formula, space group, method, result
CdZn3O4, #166, DFT-PBEsol, shear modulus (Hill average) 59.93 GPa; Young's modulus (Hill average) 161.3 GPa; elastic constant C11 254.8 GPa; elastic constant C12 138.4 GPa; elastic constant C13 126.2 GPa
Ba2YAsO6, #225, DFT-PBEsol, shear modulus (Hill average) 89.57 GPa; Young's modulus (Hill average) 224.3 GPa; elastic constant C11 281.9 GPa; elastic constant C12 85.21 GPa; elastic constant C44 84.14 GPa
Na2ZrF6, #189, PET-MAD-S 1.6 (machine-learned potential), shear modulus (Hill average) 32.47 GPa; Young's modulus (Hill average) 84.36 GPa; elastic constant C11 111.7 GPa; elastic constant C12 57.15 GPa; elastic constant C13 33.62 GPa; elastic constant C33 159.2 GPa
Rb2PdF3Br, #38, DFT-r2SCAN, shear modulus (Hill average) 9.87 GPa; Young's modulus (Hill average) 25.62 GPa; Poisson's ratio (Hill average) 0.298; longitudinal speed of sound in a polycrystal 2.805 km/s; transverse speed of sound in a polycrystal 1.506 km/s